First-principles data

* MgGe2 (magnesium germanide) (space group I4/mmm): PBEsol density of states within about 0.2 eV of the Fermi level 0.441 states/eV per atom, mean Fermi velocity 11.31 10⁵ m/s, shear modulus (Hill average) 11.24 GPa, Young's modulus (Hill average) 31.65 GPa, energy relative to the R-3m structure 87.84 meV/atom, Poisson's ratio (Hill average) 0.408
* intermetallic CeGa (space group Cmcm), (001) biaxial strain, ε = +2%: vdW-DF-cx density of states within about 0.2 eV of the Fermi level 3.392 states/eV per atom, mean Fermi velocity 0.686 10⁵ m/s, spin polarisation near the Fermi level 72.06 %, largest spin moment on one atom 0.724 μB
* FeV2TeS5 (space group Cm), on the lattice of FeNb2TeS5: r2SCAN (remark: doubtful) density of states within about 0.2 eV of the Fermi level 0.302 states/eV per atom, spin polarisation near the Fermi level -72.64 %, largest spin moment on one atom 2.745 μB
* Cu3MgS2TeSe (space group Pm): PBEsol density of states within about 0.2 eV of the Fermi level 0.705 states/eV per atom
* intermetallic V7Ru (space group I4/mmm): LDA (VWN) density of states within about 0.2 eV of the Fermi level 1.110 states/eV per atom
* Mn2Ga2Se5 (space group P-3m1): BEEF-vdW (remark: not the ground state) density of states within about 0.2 eV of the Fermi level 0.174 states/eV per atom, largest spin moment on one atom 4.342 μB
* SrY2S3 (strontium yttrium sulfide) (space group Immm): PBEsol density of states within about 0.2 eV of the Fermi level 0.347 states/eV per atom, energy relative to the P-3m1 (form 1) structure 31.27 meV/atom
* intermetallic AlNi (space group C2/m), (001) biaxial strain, ε = -3%: MS-B86bl density of states within about 0.2 eV of the Fermi level 0.360 states/eV per atom
* ZrVSi (space group P-62m): HSE06 density of states within about 0.2 eV of the Fermi level 0.378 states/eV per atom, spin polarisation near the Fermi level -46.07 %, largest spin moment on one atom 2.029 μB
* intermetallic CeNi (space group R-3m): HSEsol+SOC density of states within about 0.2 eV of the Fermi level 0.846 states/eV per atom, mean Fermi velocity 4.749 10⁵ m/s, energy relative to the Cmcm structure 442.7 meV/atom
* BaLaFe2O6 (barium lanthanum iron oxide) (space group P4/mmm): MS2 (remark: doubtful: the run may have ended in a false, metastable or unconverged electronic or spin state) density of states within about 0.2 eV of the Fermi level 0.734 states/eV per atom, spin polarisation near the Fermi level -77.40 %, largest spin moment on one atom 1.445 μB
* intermetallic SrAl2 (space group P6/mmm), constrained to the SrGa2 lattice: LDA density of states within about 0.2 eV of the Fermi level 0.561 states/eV per atom, mean Fermi velocity 4.786 10⁵ m/s
* MnFe2Si (manganese iron silicide) (space group Fm-3m), (001) biaxial strain, ε = +3%: r2SCAN (remark: doubtful: the run may have ended in a false, metastable or unconverged electronic or spin state) density of states within about 0.2 eV of the Fermi level 0.974 states/eV per atom, mean Fermi velocity 2.493 10⁵ m/s, spin polarisation near the Fermi level -20.96 %, largest spin moment on one atom 2.275 μB, mean in-plane stress, positive in tension -0.493 GPa
* SrCa3Ge6 (strontium calcium germanide) (space group Pm): HSE06 density of states within about 0.2 eV of the Fermi level 0.130 states/eV per atom
* Ag2InBi3 (space group Amm2), +1.5% biaxial strain in the (001) plane: LDA density of states within about 0.2 eV of the Fermi level 0.440 states/eV per atom
* MgIrRuMnC (space group Pmmm): LDA (remark: not the ground state) density of states within about 0.2 eV of the Fermi level 0.673 states/eV per atom, spin polarisation near the Fermi level -31.08 %, largest spin moment on one atom 1.874 μB
* Sr2TiPt4Ga3 (space group P-4m2): mBEEF density of states within about 0.2 eV of the Fermi level 0.636 states/eV per atom
* Ca6Cd2N (space group Fm-3m), +1% biaxial strain in the (111) plane, other dimensions held: PBEsol density of states within about 0.2 eV of the Fermi level 0.837 states/eV per atom, energy relative to the unstrained cell 1.349 meV/atom, mean in-plane stress, positive in tension 0.777 GPa
* NiZr3Ge2Si2 (space group Pmm2), under 20 GPa pressure: vdW-DF2 density of states within about 0.2 eV of the Fermi level 0.373 states/eV per atom
* Pb5Si3Ge2 (space group Cm): HSE06 density of states within about 0.2 eV of the Fermi level 0.225 states/eV per atom
* Zn2LaAuTe4 (zinc lanthanum gold telluride) (space group P2/m), under 4 GPa pressure: vdW-DF2 (remark: doubtful: the cells may differ in a second way, such as a distortion that only some of them made, so their differences needn't come from the stated change) density of states within about 0.2 eV of the Fermi level 0.136 states/eV per atom
* Li3BiSe4 (space group I4/mmm): LDA density of states within about 0.2 eV of the Fermi level 0.890 states/eV per atom
* PbZnS2 (lead zinc sulfide) (space group P4/mmm), constrained to the PbZnSe2 lattice: SOGGA density of states within about 0.2 eV of the Fermi level 0.207 states/eV per atom, mean Fermi velocity 6.747 10⁵ m/s
* intermetallic Ru4NiAl5 (space group C2/m): PBEsol density of states within about 0.2 eV of the Fermi level 0.539 states/eV per atom, shear modulus (Hill average) 114.9 GPa, Young's modulus (Hill average) 291.4 GPa, Poisson's ratio (Hill average) 0.268, longitudinal speed of sound in a polycrystal 6.865 km/s, transverse speed of sound in a polycrystal 3.864 km/s
* intermetallic NbWRuCu5 (space group Pmm2), constrained to the NbWRuCo5 lattice: LDA density of states within about 0.2 eV of the Fermi level 0.889 states/eV per atom
* intermetallic Rh2Co3 (space group Fmmm): r2SCAN density of states within about 0.2 eV of the Fermi level 1.110 states/eV per atom, spin polarisation near the Fermi level -51.57 %, largest spin moment on one atom 2.064 μB
* intermetallic Ti4Fe (space group I4/m): LAK density of states within about 0.2 eV of the Fermi level 1.149 states/eV per atom
* intermetallic CaAg2 (space group Imma): PBEsol density of states within about 0.2 eV of the Fermi level 0.374 states/eV per atom
* intermetallic VPdAu6 (space group C2/m): optB88-vdW density of states within about 0.2 eV of the Fermi level 0.705 states/eV per atom, spin polarisation near the Fermi level 42.41 %, largest spin moment on one atom 2.410 μB
* NdAlSi2 (neodymium aluminum silicide) (space group P-3m1): HISS density of states within about 0.2 eV of the Fermi level 0.260 states/eV per atom, spin polarisation near the Fermi level 2.20 %, largest spin moment on one atom 3.020 μB
* intermetallic Au6CdBi (space group Pmm2): PBEsol+D3(BJ) density of states within about 0.2 eV of the Fermi level 0.239 states/eV per atom
* RhLi7 (space group Fm-3m), +3.38% shear strain between [001] and [110]: PBEsol density of states within about 0.2 eV of the Fermi level 0.399 states/eV per atom, energy relative to the unstrained cell 1.218 meV/atom, shear stress 0.705 GPa